First-principles data

- perovskite MgKF3, Bi_Mg, x_Bi = 25%: DFT (PBEsol) (remark: doubtful) largest spin moment on one atom 0.135 μB
- MnSTe (Pca21), (100) surface, 5.9 Å film: DFT (PBEsol) largest spin moment on one atom 3.037 μB
- AlFeF5 (Immm), (100) surface plane, slab thickness = 3.6 Å: DFT (PBE) largest spin moment on one atom 3.652 μB
- ZnMnBr4 (P2/m), atomically thin sheet, 1-layer: DFT-LDA largest spin moment on one atom 4.258 μB
- TiSiC2 (P3m1), P_C (site 6 of 6), 1 of 18 replaced: DFT (PBEsol) largest spin moment on one atom 0.101 μB
- NiSb2O4 (P42/mbc): DFT (PBEsol) (remark: not the ground state) largest spin moment on one atom 1.528 μB
- CrAgTe2 (P-3m1), (11-20) surface plane, slab thickness = 6.3 Å: HSE06 hybrid DFT largest spin moment on one atom 3.702 μB
- EuS (Fm-3m), (001) surface plane, slab thickness = 5.7 Å: DFT (PBEsol) largest spin moment on one atom 6.597 μB
- InCuO2 (P63/mmc), N_O, x_N = 6.25%: DFT-LDA largest spin moment on one atom 0.172 μB
- VTl2CS (P-6m2): r2SCAN+rVV10 (remark: doubtful) largest spin moment on one atom 1.237 μB
- Zr4Nd3LaO14 (R-3m): DFT (PBEsol) largest spin moment on one atom 2.832 μB, energy of mixing from Nd2Zr2O7 and La2Zr2O7 in the Fd-3m structure 1.116 meV/atom
- VO2 (Pnma), (010) surface plane, slab thickness = 3.8 Å: PBE+U largest spin moment on one atom 1.150 μB